Simulation summary

pristine copper (111) substrate, surface Cu atom (bonded to 9 Cu, and to Cl of the adsorbate; level with the adsorbate-free surface's top heavy atom; one of 3 alike) beside reacted ClF (split into F (on Cu) and Cl (on Cu)), surface coverage 1.14 nm⁻² by PBEsol ΔSCF on r²SCAN+rVV10 geometries (remark: its lab check passed, but had no case like this; other products may be lower) => Cu 2p3/2 core-level binding energy (CLBE, Fermi-level reference, aligned to one measured peak) 932.59 eV, Cu 2p3/2 binding energy shift relative to the substrate peak -0.22 eV